Computed values

α-cristobalite SiO₂(101) surface with 4.9 NH₂ groups per nm², etch step (*O)2SiF2 + HCl(g) → (*O)SiClF2 + *OH (HCl breaking the Si-O back bond; once the site has reacted with 1 HF), 1.63 nm² slab model
functional: transition-state theory on RPBE//r²SCAN+rVV10
remark: r2SCAN+rVV10 missed its lab check on barriers; a proton is already shared or passed in the adsorbed state; the surface is metastable, as it has a lower form; this method's largest rise lies between other states
log₁₀[k(25 °C)/s⁻¹] for reaction from the adsorbed complex: -15.9
log₁₀[k(250 °C)/s⁻¹] for reaction from the adsorbed complex: -3.8